## SnPb6Te7 (#1)
DFT (r2SCAN) results
unit cell dimension a: 10.43 angstrom
cell parameter along the b axis: 10.33 angstrom
unit-cell parameter c: 10.34 angstrom

## Pt3Al (P4/mbm), Nb substituting for Pt (site 3 of 3), 1 in 24
DFT (r2SCAN) results
unit cell dimension a: 5.459 angstrom
unit-cell parameter c: 7.992 angstrom
change in average atomic volume: 0.967 %

## MoTa7 (#47), Nb dopant on a Ta site (site 4 of 5), 1 in 28
DFT (r2SCAN) results
unit cell dimension a: 3.285 angstrom
cell parameter along the b axis: 4.647 angstrom
unit-cell parameter c: 9.283 angstrom
average bond length at the dopant site (14 nearest neighbors): 3.036 angstrom
change in average atomic volume: -0.011 %

## FeCuSb (#160), Co dopant on a Cu site (8-fold site), 1 in 8
DFT-PBEsol results
unit cell dimension a: 4.038 angstrom
unit-cell parameter c: 19.73 angstrom
average bond length at the dopant site (8 nearest neighbors): 2.634 angstrom
change in average atomic volume: -1.715 %